Computed values

r²SCAN+rVV10 gives 1T-NiTe2 [P-3m1] a σ$_{abs}$/V for a small spherical nanoparticle in water at λ = 400–700 nm of 21 μm²/μm³ and a σ$_{abs}$/V for a small spherical nanoparticle in water at λ = 700–1350 nm of 3.9 μm²/μm³.
r2SCAN meta-GGA predicts that Zr$_4$InGaC$_2$ [P$\bar{6}$m2, hexagonal] has a σ$_{abs}$/V for a small spherical nanoparticle in water at λ = 400–700 nm of 15 μm²/μm³ and a σ$_{abs}$/V for a small spherical nanoparticle in water at λ = 700–1350 nm of 5.6 μm²/μm³.